With DFT (r2SCAN), we obtain for trigonal CaSc2Hf3Co4Bi4Te2 (space group P3m1, #156) an elastic shear modulus of 52 GPa and a Young's modulus (Y) of 131 GPa.

With DFT (r2SCAN), we obtain for rhombohedral In3Ir4Sb3Te6 (space group R3, #146) an elastic shear modulus of 53 GPa and a Young's modulus (Y) of 132 GPa.

With DFT (r2SCAN), we obtain for trigonal KHf2Ni2BiSb2 (space group P3m1, #156) an elastic shear modulus of 34 GPa and a Young's modulus (Y) of 86 GPa.

With DFT (r2SCAN), we obtain for orthorhombic HfZrSi (space group Fmmm, #69) an elastic shear modulus of 102 GPa and a Young's modulus (Y) of 247 GPa.

Calculations on rhombohedral ScHfC2 (space group R-3m, #166) with DFT (r2SCAN) yield an elastic shear modulus of 128 GPa and a Young's modulus (Y) of 315 GPa.

With DFT (r2SCAN), we obtain for rhombohedral Cr4Ga (space group R-3m, #166) an elastic shear modulus of 110 GPa and a Young's modulus (Y) of 247 GPa.

With DFT (r2SCAN), we obtain for beta′-Mg9Si5 an elastic shear modulus of 43 GPa and a Young's modulus (Y) of 104 GPa.

With r²SCAN+D4, we obtain for NbMoSi4P8 (space group Pm) an elastic shear modulus of 38 GPa and a Young's modulus (Y) of 92 GPa.

Calculations on Zr4Nb4Ni (space group Cmc21) with DFT (r2SCAN) yield an elastic shear modulus of 25 GPa and a Young's modulus (Y) of 71 GPa.

With r²SCAN+rVV10, we obtain for trigonal ScAlCO (space group P-3m1, #164) an elastic shear modulus of 127 GPa and a Young's modulus (Y) of 310 GPa.

Calculations on cubic NaCaAg2 (space group Fm-3m, #225) with DFT (r2SCAN) yield an elastic shear modulus of 13.2 GPa and a Young's modulus (Y) of 35.3 GPa.

With DFT (r2SCAN), we obtain for trigonal Ta2Tc5Ge2 (space group P3m1, #156) an elastic shear modulus of 120 GPa and a Young's modulus (Y) of 313 GPa.